Computed values

the reaction Ti(CH3)2Cp2* → Ti(CH3)Cp2* + CH3* on Si-terminated C54-TiSi2(111) precovered with 5.5 I per nm² (1.82 nm² cell) was studied in rev-vdW-DF2 (remark: this method missed its lab check on clean surfaces' barriers; any barrier to entering the layer is left out; no saddle, and the path may rise further), where its peak energy of the proposed reaction pathway with respect to the gaseous reactant equals -0.41 eV. the reaction Ru(PhEt)(chd)* → Ru(PhEt)* + chd* on Ru(10-15) precovered with 5.9 NH per nm² (1.69 nm² cell, PhEt: ethylbenzene, chd: 1,3-cyclohexadiene) was studied in optB88-vdW//rev-vdW-DF2 (remark: the same calculation in rev-vdW-DF2 missed its lab check on clean surfaces' barriers; the layer rearranges into a higher form than its reference, and a lower one may exist; the search may have missed a lower arrangement of the layer; no saddle, as the path falls straight to the products; the top lies below the separated reactants or products), where its peak energy of the proposed reaction pathway with respect to the gaseous reactant equals -2.93 eV. Within RPBE//rev-vdW-DF2, the reaction AlH3(N(CH3)3)* → AlH3* + N(CH3)3* on Mo(110) precovered with 3.6 N(CH3)2 per nm² (1.12 nm² cell) (remark: the layer rearranges into a higher form than its reference, and a lower one may exist; no saddle, and the path may rise further) is found to have a peak energy of the proposed reaction pathway with respect to the gaseous reactant of 0.23 eV. Within r2SCAN+rVV10//rev-vdW-DF2, the splitting of surface-bound Si2H6 into adsorbed SiH3SiH2 and one hydrogen adatom on the silicon-terminated (10-12) face of NbSi2 precovered with 5.2 iodine atoms per square nanometer (1.53 nm² cell) (remark: the same calculation in rev-vdW-DF2 missed its lab check on clean surfaces' barriers; the layer rearranges into a higher form than its reference, and a lower one may exist; any barrier to entering the layer is left out; no saddle, as the path falls straight to the products; the top lies below the separated reactants or products) is found to have a peak energy of the proposed reaction pathway with respect to the gaseous reactant of -0.47 eV. the reaction IrCp(CO)2* → Ir(CO)2* + (Cp)* on Ir(211) precovered with 7.7 O per nm² (1.82 nm² cell) was studied in optB88-vdW//rev-vdW-DF2 (remark: the same calculation in rev-vdW-DF2 missed its lab check on clean surfaces' barriers; the barrier may be too high, as the path starts above the reactants' lowest state; no saddle was found on the path), where its peak energy of the proposed reaction pathway with respect to the gaseous reactant equals -1.69 eV.